{"compound": "alpha′-CoFe", "system": "face: (1 1 0)", "method": "the study of a magnetic slab (r2SCAN+rVV10)", "surface enhancement of the magnetic moment of the most magnetic element [Bohr magnetons]": 0.05}